| formula | space group | case | functional | remark | result |
|---|---|---|---|---|---|
| Hf3S5Se3Ti | Cm | 2D form, 1L | HSE06+D3(BJ) | doubtful | ionization potential 6.45 eV |
| Al6CuNi3Pt2 | Amm2 | neutral Ni on the Al site (next to 6 Al, 2 Cu, 2 Ni and 4 Pt), pure-element reservoirs, 24-atom supercell | DFT-HSE06 | doubtful: it includes the strain energy of another functional's geometry | formation energy 1.02 eV |